Crystal & Space group & Method & RI (long-wavelength limit) & High-frequency dielectric constant & Refractive index at 589 nm & Optical birefringence (λ → ∞) & Birefringence (λ = 589 nm) & Abbe value \\
\hline
lead tantalum fluoride (PbTaF7) & P21/m & r2SCAN shifted to the HSE06 gap & 1.69 & 2.84 & 1.70 & 0.013 & 0.014 & 54 \\
zirconium magnesium molybdate & Pna21 & r2SCAN shifted to the HSE06 gap & 1.85 & 3.42 & 1.90 & 0.009 & 0.010 & 26 \\